Simulation summary

1. CuGa2Al6 in Immm: DFT-r2SCAN CIELAB lightness L* 86, a* -5, CIELAB yellow-blue coordinate b* -7, C*ab 9
2. La3Mg2Al7 in R-3m: DFT-r2SCAN CIELAB lightness L* 84, a* -2, CIELAB yellow-blue coordinate b* 2, C*ab 3
3. C21H14BrFO2S in P-1: DFT-HSE06 calculated band-gap energy 3.30 eV
4. Na2AcPuO6 in P21/c: DFT-r2SCAN formation energy per atom -2.62 eV per atom
5. WMo3Cr4 in Pmmm: DFT-r2SCAN W 5d projected DOS at the Fermi level (states/eV per W atom) 0.28, Mo 4d projected DOS at the Fermi level (states/eV per Mo atom) 0.36, Cr 3d projected DOS at the Fermi level (states/eV per Cr atom) 0.48
6. CaBiGaB2O7 in Cmm2: DFT-r2SCAN 6s orbital population per Bi atom (occupied states) 1.9, mean energy of the filled bismuth 6s states measured from the valence band edge -7.96 eV, 6p orbital population per Bi atom (occupied states) 1.3, mean energy of the filled bismuth 6p states measured from the valence band edge -3.82 eV, 4s orbital population per Ga atom (occupied states) 0.5, mean energy of the filled gallium 4s states measured from the valence band edge -6.48 eV
7. V2O(BO3) in P2_1/c: r2SCAN+U net magnetic moment μ 0.00 μB/atom
8. Na3Sc3ZrS8 in R-3m: DFT-r2SCAN average electron effective mass 0.92 m_0
9. CsVO2(SeO3) in P2_1: DFT-r2SCAN hole eff. mass (b direction) 15 m_0, hole effective mass at 19° from the c* axis 23 m_0, hole effective mass mh* at 19° from [100] 30 m_0
10. Y2Mg3Pt4 in P21/c: DFT-r2SCAN plasma frequency ωp 3.29 eV, root-mean-square Fermi velocity 4.66 ×10⁵ m/s, product of resistivity and mean free path 22.5 ×10⁻¹⁶ Ω m², lowest plasma frequency ωp 3.07 eV, max. plasma freq. 3.49 eV, ρλ along the most favorable axis 20.5 ×10⁻¹⁶ Ω m²
11. V2FePtN in P4/mmm: DFT-r2SCAN V 3d projected DOS at the Fermi level (states/eV per V atom) 1.11, Fe 3d projected DOS at the Fermi level (states/eV per Fe atom) 0.82, Pt 5d projected DOS at the Fermi level (states/eV per Pt atom) 0.29, N 2p projected DOS at the Fermi level (states/eV per N atom) 0.070
12. Rb3CuMg2Br9 in C2/m: r2SCAN+rVV10 shifted to the HSE06 gap nb(589 nm) 1.67, index of refraction at 21° to the a-axis for a wavelength of 589 nm 2.20, refractive index (589 nm, 24° from c) 2.46
13. YbNiAl in P-62m: DFT-r2SCAN imaginary part of the dielectric constant due to interband transitions at 0.5 eV 92, imaginary part of the dielectric constant due to interband transitions at 0.75 eV 67, imaginary part of the dielectric constant due to interband transitions at 1 eV 44, imaginary part of the dielectric constant due to interband transitions at 1.25 eV 29, imaginary part of the dielectric constant due to interband transitions at 1.5 eV 22, imaginary part of the dielectric constant due to interband transitions at 2 eV 17
14. Sr2SeAt2 in P-3m1: r2SCAN+rVV10 4p orbital population per Se atom (occupied states) 5.5, mean energy of the filled selenium 4p states measured from the valence band edge -1.42 eV, 6p orbital population per At atom (occupied states) 5.7, mean energy of the filled astatine 6p states measured from the valence band edge -1.08 eV
15. Ti3Mo in Fm-3m: DFT-r2SCAN imaginary part of the dielectric constant due to interband transitions at 0.5 eV 28, imaginary part of the dielectric constant due to interband transitions at 0.75 eV 16, imaginary part of the dielectric constant due to interband transitions at 1 eV 22, imaginary part of the dielectric constant due to interband transitions at 1.25 eV 30, imaginary part of the dielectric constant due to interband transitions at 1.5 eV 26, imaginary part of the dielectric constant due to interband transitions at 2 eV 18
16. CaScO(AsO4) in C2/c: DFT-r2SCAN formation energy per atom -2.75 eV per atom
17. BaAu11Ga in C2/m: DFT-r2SCAN density of states at the Fermi energy 0.26 per eV per atom
18. Ba2Sr3CaTe6 in C2/m: r2SCAN+rVV10 5p orbital population per Ba atom (occupied states) 6.0, mean energy of the filled barium 5p states measured from the valence band edge -12.59 eV, 5s orbital population per Te atom (occupied states) 1.8, mean energy of the filled tellurium 5s states measured from the valence band edge -9.61 eV, 5p orbital population per Te atom (occupied states) 5.4, mean energy of the filled tellurium 5p states measured from the valence band edge -1.23 eV
19. Sc2Zn16Al in R3m: DFT-r2SCAN CIELAB lightness L* 82, a* 1, CIELAB yellow-blue coordinate b* -4, C*ab 4
20. RbUI6 in C2/m: r2SCAN+rVV10 magnitude of the U spin magnetic moment with spin-orbit coupling 1.30 Bohr magnetons
21. HfAgGe2 in P4/nmm: DFT-r2SCAN (remark: metallic, and in good metals electrons carry most of the heat) Pugh ratio (K/G) 1.95, P-wave velocity VP 4.46 km/s, transverse elastic wave velocity vt 2.46 km/s, mean sound velocity vm 2.74 km/s, Debye characteristic temperature 313 K, minimum phonon thermal conductivity 0.77 W/(m K)
22. Na2MgHf2S6 in C2/m: DFT-HSE06 calculated band-gap energy 2.66 eV
23. Ta10Ge6B in P-31m: DFT-r2SCAN elastic modulus c11 399 GPa, elastic modulus c12 147 GPa, elastic modulus c13 114 GPa, elastic modulus c33 408 GPa, elastic modulus c44 102 GPa, elastic modulus c15 14.8 GPa
24. SrRh2Zn3 in P6/mmm: DFT-r2SCAN Re(ε) at 633 nm -2.2, imaginary part of the relative permittivity at 633 nm 13
25. LiMnHP2O7 in P-1: r2SCAN+U shifted to the HSE06 gap long-wavelength refractive index 1.63, high-frequency dielectric constant ε∞ 2.65, refractive index n (λ = 589 nm) 1.64, optical birefringence (λ → ∞) 0.048, birefringence at 589 nm 0.049, Abbe's number 73
26. Ta2BC in Cmcm: DFT-r2SCAN atomic volume 11.3 A^3/atom
27. CuAg2Au9 in P4/mmm: DFT-r2SCAN plasma frequency ωp 7.72 eV, root-mean-square Fermi velocity 12.0 ×10⁵ m/s, product of resistivity and mean free path 10.3 ×10⁻¹⁶ Ω m², lowest plasma frequency ωp 7.71 eV, max. plasma freq. 7.73 eV, ρλ along the most favorable axis 10.3 ×10⁻¹⁶ Ω m²
28. Y3Rh4Zn in R-3m: DFT-r2SCAN average QTAIM charge of Y 1.61 e, average QTAIM charge of Rh -1.25 e, average QTAIM charge of Zn 0.15 e
29. MgSi2 in R-3m: DFT-r2SCAN elastic modulus c11 155 GPa, elastic modulus c12 44.2 GPa, elastic modulus c13 32.3 GPa, elastic modulus c33 114 GPa, elastic modulus c44 28.1 GPa, elastic modulus c14 -3.1 GPa
30. Ba8Ga2Sn in C2/m: DFT-r2SCAN ρ × λ (worst axis) 108 ×10⁻¹⁶ Ω m², degree of transport spin polarisation 83 %
31. BaMg6Bi4 in I4/mmm: r2SCAN+rVV10 imaginary part of the dielectric constant due to interband transitions at 3 eV 16, imaginary part of the dielectric constant due to interband transitions at 5 eV 6.5
32. rock-salt lithium chloride in Fm-3m: DFT-r2SCAN non-SOC r2SCAN band gap 7.29 eV; vs measured: band gap = 9.4 eV (rock salt, mostly low-temperature values)